Crystal, Symmetry, Method, Result
Pt4Cu, P-3m1, DFT (r2SCAN), density 19.09 g/cm3; decomposition energy ΔEd (compound minus competing phases) 70 meV per atom; E_coh 5.37 eV atom⁻¹; N(EF) 1.20 per eV per atom
BaSrC3, P21/m, DFT (r2SCAN), density 4.57 g/cm3; decomposition energy ΔEd (compound minus competing phases) 24 meV per atom; E_coh 5.46 eV atom⁻¹